Formula & Case & Functional & Remark & Reaction threshold energy from thermochemistry at 0 K [eV] \\
\hline
gas-phase dissociative ionization e⁻ + MoPhF5 → MoPhF4⁺ (rearranged) + F + 2 e⁻ & - & r2SCAN-D4//ωB97X-D3(BJ) & not checked against measurements; a ground state's spin is unsure & 12.27 \\
gas-phase dissociative electron attachment e⁻ + SiHMe → SiH⁻ + CH3 & - & PBE0-D3(BJ)//ωB97X-D3(BJ) & not checked against measurements & 1.70 \\
reaction GaH3(OH2)(g) + e⁻ → GaH3⁻(g) + H2O⁺(g) + e⁻ & - & B2GP-PLYP-D3(BJ)//ωB97X-D3(BJ) & not checked against measurements & 12.72 \\
the gas-phase ion-pair formation e⁻ + SnH2Cl2 → SnH2Cl⁺ + Cl⁻ + e⁻ & - & PBE0-D3(BJ)//ωB97X-D3(BJ) & not checked against measurements & 8.18 \\
the gas-phase dissociative ionization e⁻ + CClBr2 → CBr2 + Cl⁺ + 2 e⁻ & - & CCSD(T)//ωB97X-D3(BJ) & not checked against measurements & 15.75 \\
electron-induced heterolytic cleavage CH3CF3 → CF3CH2⁺ + H⁻ with isomerization of the cation in the gas phase & parent molecule: 1,1,1-trifluoroethane & r2SCAN-D4//ωB97X-D3(BJ) & not checked against measurements & 12.63 \\
OCFCO + F⁻ channel of DEA to gaseous (COF)2 & parent molecule: oxalyl fluoride & B2GP-PLYP-D3(BJ)//ωB97X-D3(BJ) & not checked against measurements & 1.50 \\
the gas-phase dissociative electron attachment e⁻ + InMe2(NEtMe) → InMe2⁻ + NEtMe & - & PBE0-D3(BJ)//ωB97X-D3(BJ) & not checked against measurements & 1.35 \\
the gas-phase dissociative electron attachment e⁻ + MoCl4(NEt2) → MoCl4⁻ + NEt2 & - & r2SCAN-D4//ωB97X-D3(BJ) & not checked against measurements & -0.70 \\
dissociative electron attachment to gas-phase SnH2(SiH3) producing SnH2⁻ and SiH3 & - & ωB97M-V//ωB97X-D3(BJ) & not checked against measurements & 0.61 \\
gas-phase dissociative electron attachment e⁻ + SbCl2(NHMe) → SbCl(NHMe)⁻ + Cl & - & B2GP-PLYP-D3(BJ)//ωB97X-D3(BJ) & not checked against measurements & 2.00 \\
gas-phase negative ion formation via e⁻ + PdOBr → PdBr⁻ + O & - & r2SCAN-D4//ωB97X-D3(BJ) & not checked against measurements & 1.10 \\
the gas-phase dissociative electron attachment e⁻ + SiMeCl → SiMe + Cl⁻ & - & ωB97M-V//ωB97X-D3(BJ) & not checked against measurements & 1.05 \\
the gas-phase dissociative ionization e⁻ + AlMe2(OH2) → AlMe(OH2) + CH3⁺ + 2 e⁻ & - & PBE0-D3(BJ)//ωB97X-D3(BJ) & not checked against measurements & 12.18 \\
gas-phase ion-pair formation e⁻ + NiF(dmap) → NiF⁻ + dmap⁺ (rearranged) + e⁻ & dmap: 1-dimethylamino-2-propoxo & B2GP-PLYP-D3(BJ)//ωB97X-D3(BJ) & not checked against measurements; a ground state's spin is unsure & 8.07 \\
gas-phase dissociative ionization e⁻ + B(CH2Ph)Cl2 → B(CH2Ph)Cl⁺ (rearranged) + Cl + 2 e⁻ & - & B2GP-PLYP-D3(BJ)//ωB97X-D3(BJ) & not checked against measurements & 11.36 \\
gas-phase ion-pair formation e⁻ + Si(NH2)(OMe)2 → Si(NH2)(OMe)⁺ + OCH3⁻ + e⁻ & - & ωB97M-V//ωB97X-D3(BJ) & not checked against measurements & 9.51 \\
the gas-phase ion-pair formation e⁻ + Zr(MeCp) → Zr⁺ + MeCp⁻ + e⁻ & - & r2SCAN-D4//ωB97X-D3(BJ) & not checked against measurements; a ground state's spin is unsure; an atom's spin-orbit lowering may be too small & 9.05 \\
electron-impact ion-pair formation from gas-phase OsS2 giving OsS⁺ and S⁻ & - & B2GP-PLYP-D3(BJ)//ωB97X-D3(BJ) & not checked against measurements; a ground state's spin is unsure & 11.52 \\
gas-phase dissociative ionization e⁻ + Si(vinyl)F3 → SiF3 + C2H3⁺ + 2 e⁻ & - & CCSD(T)//ωB97X-D3(BJ) & not checked against measurements & 13.27 \\
gas-phase dissociative ionization e⁻ + InCl(NMe2)2 → In(NMe2)2 + Cl⁺ + 2 e⁻ & - & B2GP-PLYP-D3(BJ)//ωB97X-D3(BJ) & not checked against measurements & 16.87 \\
the gas-phase dissociative ionization e⁻ + Zr(MeCp)Me(OMe) → Zr(MeCp)(OMe)⁺ + CH3 + 2 e⁻ & - & PBE0-D3(BJ)//ωB97X-D3(BJ) & not checked against measurements & 8.50 \\
gas-phase dissociative electron attachment e⁻ + SnCl4(SMe2) → SnCl3(SMe2) + Cl⁻ & - & PBE0-D3(BJ)//ωB97X-D3(BJ) & not checked against measurements & -0.20 \\
gas-phase dissociative electron attachment e⁻ + AlMe(dmae) → AlMe + dmae⁻ & dmae: 2-dimethylaminoethoxo & PBE0-D3(BJ)//ωB97X-D3(BJ) & not checked against measurements & 2.39 \\
electron-impact ion-pair formation from gas-phase WOCl2 giving WCl2⁺ and O⁻ & - & B2GP-PLYP-D3(BJ)//ωB97X-D3(BJ) & not checked against measurements; a ground state's spin is unsure & 14.44 \\
gas-phase dissociative ionization e⁻ + SiCl2(NEtMe) → SiCl(NEtMe) + Cl⁺ + 2 e⁻ & - & B2GP-PLYP-D3(BJ)//ωB97X-D3(BJ) & not checked against measurements & 15.56 \\
AsS + S⁻ channel of DEA to gaseous AsS2 & - & PBE0-D3(BJ)//ωB97X-D3(BJ) & not checked against measurements & 0.69 \\
gas-phase negative ion formation via e⁻ + SiF3Br → SiF2Br⁻ + F & - & B2GP-PLYP-D3(BJ)//ωB97X-D3(BJ) & not checked against measurements & 4.07 \\
gas-phase dissociative electron attachment e⁻ + MoCl2(NMe2) → MoCl2⁻ + NMe2 & - & B2GP-PLYP-D3(BJ)//ωB97X-D3(BJ) & not checked against measurements & 1.19 \\
electron-impact ion-pair formation from gas-phase IrOF giving IrO⁺ and F⁻ & - & ωB97M-V//ωB97X-D3(BJ) & not checked against measurements & 11.16 \\
fragmentation of gaseous Al(NH2) into Al⁻ and NH2 upon electron attachment & - & r2SCAN-D4//ωB97X-D3(BJ) & not checked against measurements & 3.58 \\
gas-phase dissociative ionization e⁻ + AlH2(OMe) → AlH(OMe) + H⁺ + 2 e⁻ & - & ωB97M-V//ωB97X-D3(BJ) & not checked against measurements & 17.10 \\